Calculated properties

With r²SCAN, we obtain for Cr3Pt [Pm-3n] a colour parameter L* of 77, a CIELAB red-green coordinate a* of 1, a color parameter b* of 0.00 and a C* (CIELAB color) of 1.